Ir1 Nb1 (space group Cmcm)
functional: HSE
computed band gap Eg: 0.00 eV
measured: Ir1 Nb1 (phase not stated): band gap = 0 eV (a metal, no gap)

platinum monoboride (space group I4/mmm)
functional: r²SCAN
computed band gap Eg: 0.00 eV

Al1 Ni2 Y1 (space group P4/mmm), lattice fixed to that of ScNi2Al
functional: optB86b-vdW
computed band gap Eg: 0.00 eV

Al2 C1 O1 Sc6 (space group Fm-3m)
functional: HSEsol
computed band gap Eg: 0.00 eV